Simulation summary

[LAK] ZrAgSi2 (P4/nmm): N(E) within ~0.2 eV of E_F = 0.378 states/eV per atom
[PBEsol] WAlN2 (P3m1), ε_biax = +1.5% in the (0001) plane: N(E) within ~0.2 eV of E_F = 0.704 states/eV per atom, mean Fermi speed = 2.365 10⁵ m/s